DFT results

TlPbSe2 [Pmmn, No. 59] by vdW-DF3-opt2 -> formation energy -0.4 eV per atom
Ca2Ta2O7 [C2/m] by r2SCAN -> formation energy -3.3 eV per atom
InGe2SbTe5 [P3m1, No. 156] by r2SCAN+rVV10 -> formation energy -0.1 eV per atom
Ga4Sb3As [R3m, No. 160] by r2SCAN+rVV10 -> formation energy -0.2 eV per atom
LiThAu [P4/nmm, No. 129] by r2SCAN -> formation energy -0.5 eV per atom
V5Ge3B [P63/mcm, No. 193] by r2SCAN -> formation energy -0.5 eV per atom
BaLaGaO4 [P212121, No. 19] by r2SCAN -> formation energy -3.0 eV per atom
alpha-NaFeO2 [R-3m] by r2SCAN+U -> formation energy -1.8 eV per atom; vs experimental value: formation enthalpy = -698 kJ/mol (trigonal, 298 K)
TiZn4 [Imma] by r2SCAN -> formation energy -0.2 eV per atom
ramsdellite titanium dioxide by r2SCAN+rVV10 -> formation energy -3.3 eV per atom; vs experimental value: TiO2 (phase not stated): formation enthalpy = -944.7 kJ/mol (298 K)
Mn3Fe2Si3 [Pn-3m, No. 224] by r2SCAN -> formation energy -0.2 eV per atom
Hf3PtC [Cmcm, No. 63] by r2SCAN -> formation energy -1.0 eV per atom